Calculated properties

WC run on lithium indium phosphide (Li₅InP) in P4/mmm finished: D(E) averaged from about 0.2 eV below to about 0.2 eV above E_F = 0.444 states/eV per atom
GGA-PBEsol run on Hf2GeO6 in P-3m1 finished: V/N = 10.2 Å³/atom
DFT-LDA run on TiSi₃O₈ in R3̄m, -0.75% (112̄0) biaxial strain finished: directionally averaged hole effective mass (harmonic mean) = 1.447 mₑ
GGA-PBEsol run on barium tantalum tin oxide (Ba₂TaSnO₆) in P4/mmm finished: D(E) averaged from about 0.4 eV below to about 0.4 eV above E_F = 0.151 states/eV per atom
rSCAN run on iron lanthanum bismuth oxide (FeLa₂BiO₆) in R3̄ finished: largest local magnetic moment (spin contribution) = 4.085 μ_B
GGA-PBE run on CsS₂O₆ in Fd3̄m finished: lowest Γ-point phonon frequency excluding acoustic modes (imaginary reported as negative) = -516.2 cm⁻¹
GGA-PBEsol run on AgGa intermetallic in Pm3̄m, at the lattice parameters of IrGa finished: D(E) averaged from about 0.2 eV below to about 0.2 eV above E_F = 0.326 states/eV per atom, ⟨v_F⟩ = 10.02 10⁵ m/s
LAK run on ordered Sn₀.₂₅Si₀.₇₅O₂ in C2, at the lattice parameters of GeSi₃O₈ finished: electron effective mass m* = 0.62 mₑ
WC run on scandium indium oxide (ScInO₃) in R3c, at the lattice parameters of ScBiO₃ (remark: doubtful) finished: directionally averaged hole effective mass (harmonic mean) = 0.935 mₑ
GGA-PBEsol run on scandium bismuth aluminum oxide (ScBiAl₂O₆) in R3, +1.6% uniaxial deformation along [0001] finished: theoretical electronic band gap = 2.97 eV
rev-vdW-DF2 run on ordered In₀.₅Al₁.₅BN₃ in Cm (remark: doubtful) finished: directionally averaged hole effective mass (harmonic mean) = 1.217 mₑ
GFN1-xTB (tight binding) run on SnSi₂Ge₃ in Imm2, +1% uniaxial deformation along [001] (remark: without LO-TO splitting) finished: highest Γ-point phonon frequency = 349 cm⁻¹